First-principles data

* oxygen adsorbed on a single atomic layer of platinum on iridium (111) after a dose of 300 langmuir of O2 at 250 kelvin: the mean of r2SCAN and BEEF-vdW differential O adsorption energy at the final coverage -0.636 eV, average O adsorption energy -0.567 eV
* Σ5(210) Cu grain boundary with C at interstitial sites 1 and 2 (2-fold supercell): PET-MAD (a learned potential, grain ang: 18, relaxed ang: 13) average segregation energy per defect -1.18 eV, excess volume 0.829 Å